{"compound": "InZnAu4Y2", "space_group": "P4/mmm, No. 123", "method": "r²SCAN", "states at the Fermi level per eV per atom of its element (Y 4d)": 0.86, "states at the Fermi level per eV per atom of its element (Au 5d)": 0.085, "states at the Fermi level per eV per atom of its element (Zn 3d)": 0.006, "states at the Fermi level per eV per atom of its element (In 5s)": 0.040, "states at the Fermi level per eV per atom of its element (In 5p)": 0.52}
{"compound": "Fe2EuB6", "space_group": "Immm, No. 71", "method": "r²SCAN", "resistivity times mean free path along worst axis [×10⁻¹⁶ Ω m²]": 36.9}
{"compound": "VW2Mo3", "space_group": "Cmmm", "method": "r²SCAN", "elastic constant (C44) [GPa]": 108, "elastic constant (C55) [GPa]": 164, "elastic constant (C66) [GPa]": 105}
{"compound": "Yb3CoSn6", "space_group": "Cmcm", "method": "r²SCAN", "nearest neighbours (Co–Sn) [Å]": 2.48, "nearest neighbours (Sn–Sn) [Å]": 2.96, "nearest neighbours (Yb–Sn) [Å]": 3.16}